1. Co2Al3 [R-3m], (10-11) surface, 9.4 Å film: r2SCAN+rVV10 WF 4.31 eV
2. Hf₃Zn₂In, (101)-oriented film, t_film ≈ 12 Å, surface ∥ parent {301}_tet, Cu replacing the outermost Zn: DFT (PBEsol) WF 4.11 eV
3. (001) orthorhombic Pt₆Cu₅As surface [Immm], film thickness 17.6 Å: BEEF-vdW WF 5.28 eV
4. (010) monoclinic ZrTa₂C₃ surface [C2/c], film thickness 4.8 Å: DFT (PBEsol) WF 3.56 eV
5. (100) monoclinic Sc₂Au₂Zn₃ surface [C2/m], film thickness 13.2 Å: r2SCAN meta-GGA WF 3.74 eV
6. Sn₃TeSe₈, phosphorus on the selenium site (next to 3 Sn) in a sheet, 1 out of 24: r2SCAN meta-GGA WF 5.87 eV
7. (110) tetragonal La₂PtN₂ surface [I4/mmm], film thickness 10.5 Å: DFT (PBEsol) WF 2.82 eV
8. (110) tetragonal TiNb₂Mo₃ surface [P4/mmm], film thickness 9.0 Å: r2SCAN+SOC WF 4.52 eV
9. (110) tetragonal NbRh₈ surface [I4/mmm], film thickness 11.4 Å: DFT (PBEsol) WF 4.94 eV
10. (0001) trigonal Ir₂Pt surface [P-3m1], film thickness 13.4 Å: r2SCAN+SOC WF 5.64 eV
11. (10-10) hexagonal AuAg₅ surface [P-62m], film thickness 8.6 Å: GAM (remark: doubtful) WF 4.05 eV
12. CTa₂, (11-20)-oriented film, film thickness ~8 Å: r2SCAN meta-GGA WF 3.56 eV
13. (110) cubic MgAuIn surface [F-43m], film thickness 9.1 Å: HSE06 hybrid DFT WF 4.09 eV
14. TaMoSe4, Cl substituting for Se (next to 3 Ta) in a sheet, 1 in 24: HSE06 hybrid DFT WF 5.25 eV
15. (100) monoclinic MoIr₅ surface [C2/m], film thickness 12.2 Å: r2SCAN meta-GGA WF 4.80 eV
16. (001) tetragonal CoGaGe surface [P4/nmm], film thickness 10.9 Å: DFT-LDA WF 4.90 eV
17. (110) cubic TiFe₂Rh surface [F-43m], film thickness 8.3 Å: vdW-DF (remark: doubtful) WF 4.23 eV
18. (110) monoclinic Rb₂TcCl₂I₄ surface [C2/m], film thickness 12.2 Å: HSE06 hybrid DFT (remark: doubtful: the run may have ended in a false, metastable or unconverged electronic or spin state) WF 5.70 eV
19. YMnSiN, (100)-oriented film, approximately 7 Å thick, indexed in the ordered unit cell, with Co on the outermost Mn sites: HSE06 hybrid DFT (remark: doubtful) WF 3.30 eV
20. Mg₂Sc₃Ni₂, (110)-oriented film, thickness t ≈ 11 Å (ordered-cell indices): HSEsol (remark: doubtful) WF 3.65 eV
21. (11-20) trigonal RuCo₂Ag surface [P3m1], film thickness 6.6 Å: r2SCAN+rVV10 WF 4.44 eV
22. SrFeN2 [P21/c], (010) surface, 15.3 Å film: r2SCAN+rVV10 WF 2.53 eV
23. Ti2RuCoSi2 [Pmn21], (100) surface, 3.8 Å film: HSE06 hybrid DFT WF 4.01 eV
24. VMo [Pmmn], (010) surface, 13.0 Å film: r2SCAN meta-GGA WF 4.70 eV